diamond cubic elemental silicon (space group Fd-3m, cubic), Zn(Si)–Zn(Si) pair, 0 charge state, S = 1, nearly D3d by DD-PBE0 on HSE06 geometries (remark: the ground state is unsure; probably depends on the cell's size) -> net spin on all the Si atoms 1.79 electrons, net spin on all the Zn atoms 0.20 electrons